Q: What does hybrid DFT (HSE06) give for a Ge–N defect pair (Ge_C–N_C) in carbon (Fd-3m) (charge 0, spin 1/2, about Cs symmetry, nucleus: C with 4 C at 1.53 to 1.55 Å, 2.35 Å from the atom with the most spin)?
A: The smallest-magnitude principal component of the carbon-13 HFC tensor is 20.2 MHz, the middle principal component of the carbon-13 HFC tensor (ordered by magnitude) is 20.8 MHz, the ¹³C hyperfine tensor eigenvalue with the largest absolute value is 26.4 MHz and the core spin-polarisation contribution to the ¹³C Fermi contact term is -1.22 MHz.